* Ca$_{2}$HfZrO$_{6}$ in No. 225: PBE formation energy -3.21 eV per atom
* SrGe$_{2}$ (strontium digermanide) in No. 139: MACE-MPA-0 (machine-learned potential) formation energy -0.20 eV per atom
* Ta3CS2 in Amm2: rVV10 (remark: doubtful: it includes the strain energy of another functional's geometry) formation energy -0.36 eV per atom
* GeWO$_{5}$ in No. 38: LDA (remark: doubtful: it includes the strain energy of another functional's geometry) formation energy -2.05 eV per atom
* NbCu in No. 166: PBEsol formation energy 0.25 eV per atom
* La$_{2}$Ag$_{2}$ZnSn in No. 7: vdW-DF (remark: doubtful: it includes the strain energy of another functional's geometry) formation energy -0.34 eV per atom
* MgSb$_{2}$TiS$_{6}$ in No. 146: r2SCAN (remark: doubtful: it includes the strain energy of another functional's geometry) formation energy -0.89 eV per atom
* InB$_{2}$N$_{3}$ in No. 12: SCAN (remark: doubtful: it includes the strain energy of another functional's geometry) formation energy -0.50 eV per atom
* Sr$_{2}$HfTiO$_{6}$ in No. 123: PBE formation energy -3.25 eV per atom
* InGaP2 in P3m1: PET-OMat-S+D3(BJ) (machine-learned potential) formation energy -0.26 eV per atom
* SrPbSn$_{2}$O$_{6}$ in No. 31: PBEsol (remark: doubtful: it includes the strain energy of another functional's geometry) formation energy -1.96 eV per atom
* Pb2ScTaS6 in Pmna: LDA (remark: doubtful: it includes the strain energy of another functional's geometry) formation energy -1.03 eV per atom
* Li3Ag5 in P3m1: WC (remark: doubtful: it includes the strain energy of another functional's geometry) formation energy -0.06 eV per atom
* MgZnO$_{2}$ in No. 31: r2SCAN formation energy -2.25 eV per atom
* HfTaSnO6 in Imm2: LAK (remark: doubtful: it includes the strain energy of another functional's geometry) formation energy -2.78 eV per atom
* HfTaC$_{2}$ in No. 123: r2SCAN formation energy -0.97 eV per atom